rev-vdW-DF2 predicts that hexagonal BN (-1.5% biaxial strain in the (0001) plane) has a ΔE vs. the undeformed cell of 14.40 meV atom⁻¹ and a direction-averaged in-plane stress σ_ip (positive for tension) of -17.51 GPa.
DFT (PBE) predicts that In2GaAsSb2 in P3m1 (remark: without LO-TO splitting) has a highest phonon wavenumber at q = 0 (without LO–TO splitting) of 200 1/cm.